Relaxed structures from a DFT study of interstitial Cl in Al8SbAs7 (F-43m)

They can include metastable forms and reference structures, such as a clean host or a free molecule. Learned potentials proposed many of the starting structures, and made any amorphous part.

A periodic cell (Al64As56ClSb8, charge +1), relaxed in r2SCAN:
129
Lattice="-11.485 0 11.485 0 11.485 11.485 -11.485 11.485 0" pbc="T T T"
As -2.896 2.897 0.004
As -2.873 0.009 2.871
As -5.726 2.863 2.884
As -0.086 2.957 2.899
As -8.578 5.748 2.877
As -2.865 5.736 2.936
As -11.488 8.622 2.865
Cl -6.756 9.634 2.896
As -5.171 8.037 3.311
Al -10.066 10.069 4.279
Al -12.917 12.905 4.314
Al -4.303 4.259 4.354
Al -7.14 6.96 4.486
Sb -11.478 5.747 5.732
As -14.35 8.62 5.742
As -8.574 8.61 5.697
Sb -17.217 11.49 5.741
As -11.472 11.484 5.746
As -8.61 2.873 5.754
As -14.33 14.333 5.763
As -8.602 14.338 5.751
Sb -11.451 17.193 5.769
As -5.685 5.62 5.892
As -2.727 8.544 5.91
Al -7.19 4.258 7.244
Al -9.972 7.249 7.204
Al -7.214 9.973 7.232
Al -12.911 10.056 7.168
Al -10.04 12.907 7.184
Al -15.729 12.969 7.246
Al -4.271 7.135 7.266
Al -12.959 15.716 7.263
As -8.621 5.755 8.608
As -11.465 8.622 8.585
As -5.726 8.607 8.627
As -14.349 11.477 8.617
As -8.593 11.475 8.606
As -2.887 11.494 8.608
As -17.213 14.348 8.634
As -11.463 14.339 8.635
As -5.748 14.339 8.592
As -8.604 17.217 8.617
As -11.477 20.077 8.636
As -14.318 17.191 8.678
Al -10.081 4.35 10.029
Al -12.897 7.185 10.005
Al -7.234 7.233 9.996
Al -9.973 9.983 9.984
Al -15.817 10.052 10.014
Al -7.164 12.908 10.048
Al -18.678 12.963 10.011
Al -12.97 12.964 10.006
Al -15.723 15.708 10.036
Al -4.301 10.055 10.059
Al -10.037 15.789 10.064
Al -12.895 18.649 10.093
As -8.636 2.921 11.441
As -14.317 8.653 11.428
As -17.232 11.546 11.414
As -8.683 20.089 11.417
As -11.507 5.768 11.481
As -8.606 8.612 11.493
Sb -11.462 11.475 11.485
As -5.738 11.482 11.485
As -14.346 14.322 11.523
As -8.598 14.347 11.483
Sb -17.224 17.228 11.49
As -11.459 17.213 11.513
Sb -5.774 17.217 11.458
As -14.351 20.098 11.486
Al -19.097 10.466 12.525
Al -15.586 7.131 12.817
Al -12.949 4.345 12.905
Al -10.051 7.175 12.913
Al -7.169 10.053 12.919
Al -15.815 12.907 12.946
Al -4.31 12.915 12.913
Al -21.639 13.16 12.9
Al -12.909 15.784 12.933
Al -10.054 18.667 12.944
Al -12.951 9.986 12.985
Al -9.977 12.972 12.983
Al -18.734 15.743 12.969
Al -7.224 15.712 12.99
Al -15.732 18.723 12.983
Al -12.983 21.491 12.971
As -20.325 11.703 14.301
As -17.23 14.369 14.349
As -8.614 5.752 14.355
As -11.468 8.608 14.367
As -5.747 8.613 14.357
As -14.354 11.453 14.362
As -8.607 11.476 14.363
As -11.475 14.346 14.361
As -14.353 17.221 14.352
Al -18.733 12.988 15.697
Al -7.237 12.976 15.742
Al -21.452 15.729 15.736
Al -9.982 15.731 15.735
Al -12.981 18.72 15.73
Al -15.733 21.475 15.73
Al -12.919 7.224 15.774
Al -10.047 10.058 15.805
Al -12.912 12.91 15.793
Al -15.793 15.799 15.791
Al -18.655 18.659 15.795
Al -15.499 9.937 15.919
As -8.614 8.611 17.222
Sb -17.224 11.441 17.171
As -11.487 11.483 17.233
As -14.36 14.348 17.207
As -17.229 17.223 17.222
Al -10.068 12.931 18.647
Al -15.788 18.655 18.636
Al -12.857 10.073 18.737
Al -15.749 12.962 18.684
Al -12.985 15.735 18.699
Al -18.656 15.791 18.654
Al -21.462 18.719 18.729
Al -18.732 21.492 18.704
As -8.624 11.508 20.082
As -11.492 14.371 20.087
As -14.355 17.235 20.081
As -17.223 20.105 20.062
Al -15.745 15.733 21.442
Al -18.713 18.745 21.439
Al -21.515 21.503 21.433
Al -13.012 13.011 21.456
Sb -11.52 11.513 22.938

A periodic cell (Al64As56ClSb8, atomic moments summing to 0.5 μB), relaxed in r2SCAN:
129
Lattice="-11.485 0 11.485 0 11.485 11.485 -11.485 11.485 0" pbc="T T T"
Sb -5.782 5.793 0.008
Cl -7.323 8.971 2.675
As -2.864 0.008 2.866
As -5.72 2.871 2.873
As -0.059 2.917 2.899
As -2.782 5.638 2.885
As -8.579 5.752 2.889
As -11.459 8.636 2.855
As -4.99 7.961 3.5
Al -4.283 4.272 4.34
Al -10.019 10.072 4.283
Al -12.912 12.899 4.323
Al -7.094 7.024 4.458
Sb -5.735 0.008 5.734
As -8.608 2.876 5.748
Sb -11.481 5.749 5.737
As -14.341 8.623 5.736
As -8.589 8.589 5.742
As -11.466 11.471 5.745
Sb -5.787 11.461 5.675
As -8.61 14.358 5.746
As -14.333 14.326 5.768
Sb -11.473 17.218 5.754
As -5.7 5.6 5.889
As -2.774 8.598 5.858
Al -4.28 7.145 7.219
Al -9.982 7.241 7.234
Al -7.231 9.973 7.236
Al -12.909 10.055 7.179
Al -10.043 12.91 7.174
Al -7.174 4.234 7.254
Al -15.724 12.958 7.255
Al -12.959 15.72 7.254
As -8.609 5.74 8.609
As -14.364 5.759 8.607
As -11.48 8.615 8.609
As -5.721 8.613 8.615
As -0.041 8.592 8.588
As -14.354 11.464 8.638
As -8.599 11.487 8.61
As -11.46 14.345 8.627
As -17.214 14.311 8.662
As -14.331 17.203 8.652
Al -10.067 4.339 10.024
Al -12.91 7.182 10.037
Al -7.233 7.241 9.983
Al -9.978 9.99 9.985
Al -12.969 12.972 10
Al -15.723 15.714 10.019
Al -15.814 10.03 10.051
Al -4.304 10.06 10.05
Al -18.668 12.917 10.057
Al -7.169 12.919 10.05
Al -10.042 15.798 10.062
Al -12.906 18.648 10.076
As -8.629 2.91 11.444
As -11.49 5.748 11.474
Sb -5.736 5.754 11.479
As -14.338 8.62 11.471
As -8.609 8.613 11.49
As -2.862 8.621 11.479
As -17.237 11.485 11.489
Sb -11.469 11.482 11.488
As -5.738 11.487 11.483
As -14.35 14.333 11.512
As -8.598 14.36 11.483
As -11.462 17.226 11.506
Al -19.136 10.403 12.583
Al -12.898 4.283 12.89
Al -15.584 7.118 12.943
Al -10.057 7.174 12.909
Al -7.171 10.058 12.913
Al -15.813 12.92 12.945
Al -4.305 12.921 12.909
Al -21.611 13.136 12.915
Al -12.906 15.792 12.922
Al -10.022 18.687 12.91
Al -12.962 9.986 12.984
Al -9.978 12.984 12.98
Al -7.227 15.732 12.994
Al -18.734 15.753 12.96
Al -15.727 18.731 12.976
Al -12.967 21.494 12.964
As -20.289 11.719 14.307
As -17.223 14.394 14.345
As -14.341 17.236 14.348
As -8.617 5.754 14.354
As -11.477 8.604 14.365
As -5.746 8.618 14.353
As -14.339 11.493 14.352
As -8.608 11.482 14.359
As -11.473 14.364 14.359
Al -12.973 7.223 15.748
Al -18.74 13.017 15.683
Al -7.232 12.988 15.731
Al -21.472 15.737 15.733
Al -9.974 15.744 15.73
Al -12.957 18.737 15.72
Al -15.727 21.48 15.726
Al -15.578 10.001 15.848
Al -10.057 10.061 15.796
Al -12.907 12.931 15.787
Al -15.785 15.816 15.788
Al -18.659 18.666 15.791
As -8.618 8.618 17.218
As -11.487 11.496 17.225
As -14.365 14.357 17.208
As -17.229 17.233 17.22
Al -10.065 12.944 18.636
Al -15.786 18.665 18.636
Al -12.888 10.079 18.697
Al -15.777 12.972 18.671
Al -12.996 15.744 18.705
Al -18.663 15.801 18.652
Al -21.472 18.723 18.72
Al -18.733 21.496 18.703
As -14.391 11.497 20.068
As -8.626 11.523 20.068
As -17.239 14.36 20.086
As -11.496 14.373 20.081
As -20.094 17.224 20.096
As -17.221 20.111 20.061
Al -13.036 13.014 21.435
Al -18.731 18.765 21.436
Al -21.584 21.531 21.353
Al -15.77 15.769 21.469
As -20.252 20.135 22.777
Sb -11.531 11.534 22.922
As -14.387 14.382 22.955

A periodic cell (Al64As56ClSb8, charge +1), relaxed in r2SCAN:
129
Lattice="-11.485 0 11.485 0 11.485 11.485 -11.485 11.485 0" pbc="T T T"
As -2.868 0.007 2.871
As -5.731 2.867 2.88
As -0.093 2.958 2.894
As -2.874 5.739 2.935
As -8.577 5.753 2.874
As -11.479 8.623 2.861
Cl -6.842 9.552 2.913
As -5.164 8.028 3.293
Al -10.065 10.069 4.284
Al -12.922 12.911 4.316
Al -4.308 4.257 4.355
Al -7.131 6.95 4.491
Sb -5.739 0.002 5.741
As -14.352 8.615 5.739
As -8.579 8.595 5.701
As -11.478 11.482 5.743
As -8.604 14.341 5.745
As -8.614 2.871 5.753
As -14.339 14.333 5.77
Sb -11.455 17.202 5.771
As -5.689 5.604 5.904
As -2.73 8.547 5.906
Al -9.982 7.244 7.21
Al -7.219 9.97 7.226
Al -12.915 10.054 7.168
Al -10.044 12.908 7.178
Al -7.196 4.247 7.255
Al -4.278 7.141 7.257
Al -15.734 12.965 7.252
Al -12.961 15.718 7.262
As -8.623 5.753 8.61
As -11.471 8.619 8.589
As -5.73 8.607 8.623
As -14.349 11.474 8.623
As -8.596 11.475 8.599
As -2.895 11.486 8.6
As -17.216 14.34 8.644
As -11.463 14.34 8.633
As -5.752 14.334 8.582
As -8.611 17.215 8.615
As -11.491 20.078 8.628
As -14.323 17.198 8.668
Al -10.081 4.348 10.028
Al -12.898 7.181 10.007
Al -7.237 7.236 9.996
Al -9.974 9.983 9.982
Al -15.82 10.052 10.016
Al -7.163 12.903 10.044
Al -18.682 12.958 10.018
Al -12.973 12.97 10.007
Al -15.722 15.711 10.03
Al -4.309 10.055 10.058
Al -10.042 15.792 10.067
Al -12.899 18.652 10.089
As -8.64 2.918 11.446
As -14.326 8.646 11.426
As -17.237 11.534 11.43
Sb -5.781 17.215 11.441
As -11.507 5.763 11.484
As -8.611 8.61 11.496
As -2.869 8.614 11.482
Sb -11.467 11.471 11.482
As -5.739 11.482 11.491
As -14.35 14.326 11.526
As -8.596 14.346 11.478
As -2.899 14.379 11.487
Sb -17.224 17.227 11.486
As -11.461 17.219 11.514
Al -19.099 10.459 12.54
Al -15.595 7.119 12.799
Al -12.955 4.345 12.904
Al -10.053 7.174 12.917
Al -7.171 10.052 12.921
Al -15.813 12.908 12.947
Al -4.31 12.916 12.918
Al -21.649 13.158 12.896
Al -12.91 15.79 12.933
Al -10.048 18.675 12.934
Al -12.958 9.984 12.979
Al -9.979 12.974 12.976
Al -18.733 15.744 12.969
Al -7.226 15.717 12.985
Al -15.731 18.724 12.981
Al -12.984 21.486 12.972
As -20.334 11.707 14.297
As -17.233 14.362 14.347
As -8.617 5.747 14.356
As -11.474 8.609 14.363
As -5.745 8.612 14.357
As -14.353 11.453 14.362
As -8.611 11.477 14.36
As -11.476 14.346 14.357
As -14.355 17.224 14.355
Al -18.738 12.982 15.695
Al -7.24 12.977 15.738
Al -21.462 15.729 15.735
Al -9.985 15.735 15.732
Al -12.977 18.725 15.726
Al -15.732 21.476 15.729
Al -12.924 7.23 15.772
Al -10.049 10.057 15.8
Al -12.911 12.912 15.793
Al -15.798 15.799 15.786
Al -18.657 18.66 15.792
Al -15.504 9.932 15.905
As -8.615 8.612 17.219
Sb -17.224 11.432 17.16
As -11.484 11.482 17.232
As -14.364 14.348 17.203
As -17.229 17.224 17.219
Sb -11.486 17.228 17.215
Al -18.658 15.795 18.649
Al -15.793 18.657 18.637
Al -12.862 10.075 18.729
Al -10.067 12.931 18.651
Al -15.754 12.958 18.674
Al -12.989 15.732 18.699
Al -21.464 18.728 18.731
Al -18.731 21.485 18.707
As -8.625 11.501 20.085
As -11.496 14.367 20.09
As -14.36 17.233 20.081
As -17.223 20.102 20.069
Al -13.021 13.006 21.449
Al -15.747 15.725 21.433
Al -18.722 18.748 21.432
Al -21.53 21.499 21.42
Sb -11.528 11.506 22.934
As -20.174 20.1 22.883

A periodic cell (Al64As56ClSb8, charge +1), relaxed in r2SCAN with forces of up to 0.11 eV/Å left:
129
Lattice="-11.485 0 11.485 0 11.485 11.485 -11.485 11.485 0" pbc="T T T"
As -8.577 8.61 0.044
Sb -11.465 11.487 0.034
Sb -5.665 5.635 0.077
As -3.518 5.411 2.231
As -5.79 8.692 2.905
As -8.643 11.527 2.884
Cl -1.903 5.642 3.913
Al -4.534 4.17 4.224
Al -7.195 7.176 4.309
Al -10.072 10.069 4.302
Al -12.944 12.932 4.288
As -2.897 2.927 5.679
As -5.739 5.742 5.704
As -8.63 8.62 5.721
As -11.505 11.505 5.725
Sb -5.756 11.485 5.747
As -8.616 2.867 5.752
Sb -17.2 11.485 5.766
As -8.626 14.37 5.751
Al -7.178 4.319 7.167
Al -10.003 7.247 7.228
Al -4.297 7.152 7.167
Al -7.244 9.976 7.229
Al -12.928 10.069 7.158
Al -10.063 12.919 7.166
Al -15.721 13.029 7.219
Al -12.966 15.764 7.218
As -11.478 2.867 8.614
As -5.746 2.892 8.609
As -8.63 5.741 8.599
As -2.859 5.754 8.608
As -11.511 8.619 8.602
As -5.747 8.581 8.588
As -2.887 11.445 8.602
As -20.084 11.499 8.634
As -14.347 11.522 8.59
As -8.63 11.474 8.598
As -5.762 14.326 8.592
As -11.479 14.369 8.604
As -17.189 8.61 8.653
As -8.476 17.214 8.756
Al -12.923 7.175 10.035
Al -7.245 7.221 9.983
Al -10 9.976 9.982
Al -4.324 10.015 10.036
Al -15.791 10.126 10.029
Al -7.19 12.893 10.037
Al -12.972 12.997 9.989
Al -15.728 15.745 9.988
Al -10.062 4.319 10.051
Al -18.662 12.95 10.056
Al -10.05 15.799 10.063
Al -12.905 18.664 10.061
As -14.327 8.691 11.439
As -2.914 14.187 11.359
As -8.624 2.894 11.487
As -11.525 5.742 11.488
Sb -5.74 5.746 11.486
As -8.642 8.58 11.481
As -2.872 8.608 11.476
As -5.777 11.432 11.453
As -17.231 11.516 11.486
Sb -11.482 11.483 11.471
As -8.636 14.324 11.466
As -14.354 14.366 11.487
As -11.482 17.226 11.487
Al -13.009 4.179 12.701
Al -10.061 7.15 12.93
Al -15.831 7.501 12.886
Al -7.194 10.014 12.905
Al -18.688 10.127 12.929
Al -4.347 12.832 12.885
Al -15.799 12.944 12.915
Al -12.918 15.8 12.919
Al -10.055 18.655 12.921
Al -12.973 10.034 13.001
Al -21.503 13.036 12.999
Al -10.004 12.966 12.988
Al -18.724 15.746 12.984
Al -7.295 15.677 12.995
Al -15.734 18.723 12.981
Al -12.981 21.466 12.977
As -11.557 2.937 14.338
As -8.633 11.44 14.342
As -2.882 11.474 14.349
As -5.878 14.182 14.317
As -8.619 5.754 14.368
As -5.755 8.608 14.358
As -11.432 8.669 14.356
As -14.355 11.517 14.358
As -17.227 14.366 14.36
As -11.491 14.357 14.359
As -14.358 17.222 14.356
As -8.617 17.226 14.357
As -11.481 20.091 14.355
Al -15.71 10.034 15.743
Al -18.725 12.998 15.744
Al -9.995 15.728 15.739
Al -21.494 15.768 15.748
Al -12.981 18.719 15.733
Al -15.74 21.466 15.734
Al -10.018 10.078 15.825
Al -12.906 12.926 15.808
Al -7.31 12.884 15.772
Al -15.796 15.801 15.796
Al -18.654 18.664 15.811
Al -12.56 7.551 16.158
As -11.473 11.493 17.242
As -14.355 14.359 17.222
As -17.227 17.226 17.233
Sb -11.486 17.225 17.227
As -14.359 20.093 17.233
As -14.355 8.678 17.289
As -20.054 20.124 17.259
Sb -22.692 17.271 17.506
Al -12.889 10.084 18.701
Al -10.041 12.924 18.674
Al -15.724 12.968 18.711
Al -12.974 15.728 18.719
Al -18.653 15.801 18.666
Al -15.794 18.657 18.659
Al -18.684 21.494 18.761
Al -21.269 18.802 18.933
As -14.359 17.226 20.094
As -22.942 20.124 20.148
Al -12.944 12.889 21.411
Al -15.717 15.677 21.418
Al -21.441 21.494 21.519
Al -18.621 18.738 21.58

A periodic cell (Al64As56ClSb8, charge +1), relaxed in r2SCAN:
129
Lattice="-11.485 0 11.485 0 11.485 11.485 -11.485 11.485 0" pbc="T T T"
As -8.611 8.613 0.007
Sb -11.481 11.48 0.007
As -5.706 2.896 2.916
As -5.746 8.618 2.878
As -8.615 11.472 2.87
As -11.469 14.358 2.892
As -14.277 11.474 2.95
Al -7.151 7.1 4.244
Al -4.286 4.337 4.345
Al -10.063 10.021 4.256
Al -12.89 12.931 4.337
As -8.683 8.445 5.59
As -8.614 2.867 5.747
As -11.497 11.435 5.73
Sb -17.219 11.48 5.746
As -5.738 5.748 5.76
As -2.88 8.633 5.754
Sb -5.79 11.493 5.777
As -14.336 14.357 5.759
Al -7.286 9.786 7.012
Al -10.181 13.065 7.045
Al -7.174 4.304 7.172
Al -10.027 7.147 7.201
Al -4.319 7.198 7.184
Al -12.971 10.021 7.162
Al -15.73 12.978 7.241
Al -12.987 15.774 7.241
As -9.189 11.041 8.039
As -11.636 8.447 8.544
As -8.613 0.003 8.613
As -11.481 2.867 8.614
As -5.748 2.865 8.611
As -8.619 5.724 8.608
As -2.883 5.766 8.62
As -17.219 8.614 8.616
As -5.774 8.644 8.604
As -0.006 8.621 8.616
As -14.355 11.472 8.614
As -2.863 11.484 8.631
As -11.488 14.391 8.631
Cl -7.6 11.437 9.608
Al -10.214 9.788 9.943
Al -7.252 7.237 9.974
Al -12.99 12.979 9.983
Al -15.742 15.737 9.983
Al -10.036 15.835 10.049
Al -10.056 4.304 10.053
Al -12.982 7.101 10.076
Al -15.798 10.051 10.058
Al -4.306 10.089 10.073
Al -18.66 12.915 10.052
Al -12.92 18.671 10.052
Al -6.757 13.304 10.471
Sb -11.454 11.492 11.44
As -14.31 2.898 11.523
As -8.617 2.866 11.479
As -11.466 5.749 11.491
Sb -5.754 5.747 11.473
Sb -17.21 5.764 11.503
As -14.349 8.618 11.482
As -8.621 8.647 11.453
As -2.884 8.615 11.479
As -17.229 11.483 11.484
As -14.364 14.354 11.478
As -8.607 14.434 11.545
As -11.496 17.222 11.479
As -5.522 11.547 11.707
Al -12.881 4.339 12.942
Al -10.042 7.2 12.908
Al -18.655 10.05 12.914
Al -7.154 10.09 12.924
Al -15.802 12.918 12.911
Al -12.92 15.78 12.908
Al -10.051 18.648 12.899
Al -15.713 7.256 12.999
Al -12.966 10.01 12.966
Al -21.473 12.979 12.981
Al -9.963 12.956 12.978
Al -18.729 15.737 12.97
Al -7.203 15.777 13.03
Al -15.739 18.714 12.973
Al -12.981 21.473 12.974
Al -4.149 12.979 13.077
As -8.607 5.767 14.344
As -11.474 8.632 14.348
As -5.748 8.615 14.344
As -14.367 11.486 14.348
As -11.493 14.318 14.328
As -17.235 14.353 14.349
As -14.368 17.201 14.343
As -8.632 17.21 14.346
As -11.496 20.07 14.33
As -14.341 5.749 14.373
As -8.596 11.486 14.365
Al -12.978 7.268 15.735
Al -15.75 10.01 15.749
Al -18.73 12.977 15.721
Al -7.22 12.988 15.747
Al -9.997 15.694 15.711
Al -21.471 15.775 15.725
Al -12.994 18.702 15.716
Al -15.736 21.473 15.731
Al -10.051 10.061 15.797
Al -12.923 12.902 15.789
Al -15.803 15.78 15.791
Al -18.659 18.671 15.793
Sb -11.485 5.766 17.228
As -8.611 8.623 17.221
As -11.485 11.486 17.228
As -14.385 14.318 17.219
As -20.081 14.393 17.223
As -17.232 17.221 17.215
Sb -11.525 17.165 17.188
As -14.381 20.069 17.215
Al -12.914 10.06 18.662
Al -10.053 12.914 18.66
Al -13.001 15.694 18.715
Al -18.662 15.836 18.676
Al -15.813 18.648 18.66
Al -21.477 18.742 18.72
Al -18.72 21.477 18.725
Al -15.736 12.957 18.752
As -17.167 14.437 20.108
As -20.096 17.246 20.101
As -14.365 17.212 20.08
Al -12.967 12.988 21.492
Al -15.68 15.778 21.511
Al -18.711 18.731 21.485
Al -21.472 21.477 21.476

A periodic cell (Al32As28ClSb4, charge -1), relaxed in r2SCAN with forces of up to 0.11 eV/Å left:
65
Lattice="0 11.485 0 -11.485 0 0 0 0 11.485" pbc="T T T"
Sb -5.76 5.761 0.019
Sb -11.464 11.464 0.016
As -5.75 11.472 0.009
Al -4.311 1.426 1.42
Al -1.429 4.308 1.418
Al -10 1.552 1.485
Al -7.224 4.185 1.484
Al -10.024 7.197 1.452
Al -4.183 7.223 1.485
Al -7.204 10.017 1.461
Al -1.551 9.998 1.484
As -2.868 0.04 2.87
As -8.614 0.143 2.871
As -5.697 2.869 2.87
As -0.038 2.872 2.871
As -8.608 5.6 2.866
As -2.865 5.699 2.871
Cl -8.61 8.606 2.868
As -5.591 8.609 2.871
As -0.134 8.615 2.867
Al -1.43 1.43 4.32
Al -7.227 1.552 4.256
Al -9.996 4.192 4.255
Al -4.308 4.308 4.321
Al -7.195 7.196 4.283
Al -1.544 7.227 4.255
Al -10.03 10.031 4.287
Al -4.185 9.996 4.257
As -11.481 0 5.74
As -2.869 2.868 5.746
As -5.739 5.744 5.738
Sb -11.461 5.76 5.722
Sb -5.759 11.463 5.722
As -8.612 2.872 5.782
As -2.865 8.61 5.781
As -8.61 8.614 5.881
Al -10.062 1.431 7.174
Al -4.259 1.478 7.223
Al -7.157 4.307 7.172
Al -1.48 4.258 7.223
Al -4.305 7.16 7.173
Al -1.431 10.063 7.174
Al -9.996 7.226 7.291
Al -7.226 9.997 7.297
As -8.612 0.042 8.612
As -2.871 0.002 8.614
As -5.735 2.866 8.614
As -0.002 2.87 8.612
As -8.611 5.697 8.608
As -2.868 5.735 8.613
As -5.696 8.61 8.611
As -0.04 8.611 8.609
Al -7.226 7.224 9.927
Al -9.999 9.997 9.927
Al -1.481 1.48 10.001
Al -4.259 4.257 10.003
Al -7.16 1.425 10.055
Al -10.06 4.308 10.052
Al -1.429 7.162 10.051
Al -4.312 10.061 10.055
As -8.613 8.61 11.334
As -8.611 2.868 11.441
As -2.868 8.612 11.44
As -2.871 2.867 11.479
As -11.48 5.743 11.482

A periodic cell (Al32As28ClSb4, charge +1), relaxed in HSE06:
65
Lattice="0 11.485 0 -11.485 0 0 0 0 11.485" pbc="T T T"
As -2.894 2.866 0.012
As -0.003 5.752 0.001
Al -7.616 10.469 1.023
Al -4.101 7.133 1.289
Al -4.336 1.42 1.432
Al -10.15 1.669 1.388
Al -1.469 4.336 1.415
Al -10.063 7.18 1.439
Al -7.239 4.242 1.47
Al -1.471 10.004 1.467
As -8.841 0.215 2.805
As -5.743 2.873 2.849
As -2.879 11.454 2.85
As -0.083 2.944 2.88
As -8.593 5.743 2.854
As -2.879 5.745 2.915
As -11.484 8.618 2.854
Cl -6.75 9.646 2.881
As -5.183 8.023 3.268
Al -7.251 1.49 4.197
Al -9.973 4.236 4.238
Al -1.44 1.407 4.29
Al -4.315 4.259 4.326
Al -1.445 7.229 4.268
Al -10.06 10.063 4.267
Al -4.025 9.924 4.398
Al -7.15 6.955 4.456
As -2.859 2.841 5.723
As -8.6 2.85 5.733
Sb -11.457 5.714 5.736
As -8.577 8.601 5.674
Sb -5.734 11.434 5.652
As -11.477 11.479 5.721
As -5.702 5.611 5.862
As -2.727 8.554 5.888
Al -10.062 1.433 7.148
Al -4.272 1.46 7.179
Al -7.199 4.25 7.22
Al -1.489 4.232 7.219
Al -4.282 7.131 7.213
Al -9.966 7.242 7.186
Al -7.229 9.987 7.191
Al -1.372 10.08 7.226
As -8.609 0.004 8.564
As -2.886 0.01 8.587
As -5.733 2.842 8.582
As -11.479 2.869 8.598
As -8.619 5.75 8.589
As -2.847 5.714 8.63
As -11.459 8.598 8.58
As -5.732 8.615 8.57
Al -7.234 7.257 9.936
Al -10.021 10.006 9.92
Al -7.189 1.468 9.977
Al -1.525 1.514 9.964
Al -4.259 4.22 9.973
Al -10.072 4.34 10.019
Al -1.397 7.169 10.017
Al -4.329 10.056 9.996
Sb -0.019 0.017 11.426
As -5.749 0.062 11.386
As -8.619 2.912 11.419
Sb -5.776 5.733 11.428
As -8.684 8.6 11.403
As -2.821 8.659 11.4

A periodic cell (Al32As28ClSb4, net moment 1 μB), relaxed in HSE06:
65
Lattice="0 11.485 0 -11.485 0 0 0 0 11.485" pbc="T T T"
Al -7.642 10.412 1.076
Al -4.318 1.439 1.432
Al -10.113 1.654 1.412
Al -1.401 4.281 1.39
Al -4.098 7.135 1.434
Al -10.022 7.204 1.41
Al -7.229 4.273 1.471
Al -1.46 10.007 1.466
Cl -7.27 8.988 2.649
As -2.842 0.015 2.843
As -8.794 0.231 2.81
As -5.718 2.907 2.842
As -11.458 8.627 2.849
As -0.038 2.928 2.885
As -2.773 5.654 2.854
As -8.576 5.761 2.87
As -4.972 7.946 3.503
Al -7.25 1.544 4.18
Al -9.972 4.272 4.232
Al -1.475 7.24 4.233
Al -1.414 1.428 4.3
Al -4.276 4.296 4.316
Al -4.091 10.011 4.337
Al -10.017 10.071 4.266
Al -7.093 7.025 4.443
Sb -5.776 11.476 5.644
As -2.856 2.845 5.733
As -8.603 2.884 5.729
Sb -11.473 5.745 5.727
As -8.584 8.595 5.718
As -11.461 11.483 5.723
As -2.761 8.614 5.83
As -5.701 5.601 5.871
Al -10.052 1.453 7.136
Al -4.283 1.467 7.185
Al -7.179 4.238 7.234
Al -1.486 4.249 7.218
Al -9.978 7.241 7.207
Al -4.273 7.154 7.176
Al -7.23 9.997 7.197
Al -1.392 10.082 7.201
As -8.604 0.033 8.561
As -2.898 0 8.587
As -5.731 2.834 8.629
As -11.475 2.878 8.593
As -8.604 5.744 8.587
As -2.852 5.735 8.625
As -5.716 8.629 8.563
As -0.024 8.594 8.563
Al -10.085 10.047 9.85
Al -1.538 1.52 9.947
Al -7.242 7.285 9.925
Al -7.176 1.44 10.03
Al -10.052 4.338 10.016
Al -4.274 4.271 9.994
Al -1.412 7.172 10.042
Al -4.319 10.042 10.03
As -8.758 8.648 11.28
Sb -0.025 0.044 11.425
As -8.605 2.915 11.433
As -2.838 8.633 11.45
As -5.748 0.012 11.461
As -2.893 2.879 11.472
As -11.46 5.751 11.475
Sb -5.771 5.809 11.464

A periodic cell (Al32As28ClSb4, charge -1), relaxed in HSE06:
65
Lattice="0 11.485 0 -11.485 0 0 0 0 11.485" pbc="T T T"
Sb -0.008 0.005 0.007
Sb -5.734 5.731 0.006
As -0.008 5.73 0.007
As -8.615 8.609 -0.001
Al -4.284 1.453 1.45
Al -10.056 7.167 1.423
Al -7.172 10.051 1.419
Al -9.937 1.475 1.479
Al -7.289 4.259 1.479
Al -1.46 4.277 1.46
Al -4.263 7.285 1.48
Al -1.479 9.932 1.478
As -11.34 2.868 2.87
As -5.874 2.873 2.865
Cl -2.867 2.863 2.868
As -8.611 5.779 2.87
As -2.871 5.88 2.87
As -11.444 8.611 2.87
As -5.778 8.613 2.868
As -2.866 11.345 2.865
As -8.609 11.446 2.869
Al -7.281 1.48 4.257
Al -1.451 1.454 4.282
Al -9.936 4.259 4.262
Al -4.287 4.29 4.287
Al -7.172 7.172 4.317
Al -1.48 7.285 4.262
Al -4.258 9.94 4.257
Al -10.052 10.052 4.317
Sb -5.729 0.009 5.728
As 0.001 0.002 5.736
As -5.739 5.741 5.738
Sb -0.007 5.731 5.733
As -8.612 8.612 5.739
As -8.609 2.869 5.776
As -2.869 8.613 5.776
As -2.866 2.873 5.875
Al -10.051 1.42 7.17
Al -7.173 4.318 7.172
Al -9.997 7.227 7.229
Al -4.318 7.173 7.171
Al -7.226 9.997 7.225
Al -1.42 10.051 7.171
Al -4.258 1.48 7.282
Al -1.479 4.259 7.29
As -11.444 2.867 8.611
As -5.778 2.869 8.608
As -8.615 5.739 8.614
As -2.871 5.78 8.611
As -5.74 8.612 8.611
As 0 8.609 8.614
As -2.869 11.445 8.608
As -8.612 11.483 8.611
Al -1.48 1.476 9.936
Al -4.263 4.259 9.935
Al -7.23 7.227 9.996
Al -9.997 9.994 9.996
Al -7.172 1.42 10.051
Al -10.056 4.314 10.056
Al -1.424 7.167 10.056
Al -4.318 10.052 10.051
As -2.871 2.868 11.339
As -8.612 2.867 11.444
As -2.871 8.611 11.444
As -5.737 0.001 11.483
